compound  symmetry  theory  DOS(E<sub>F</sub>) [per eV per atom]
Al13 Os4  C2/m, no. 12  r²SCAN  0.27
BaAg2O3  Pmmn  r²SCAN  0.25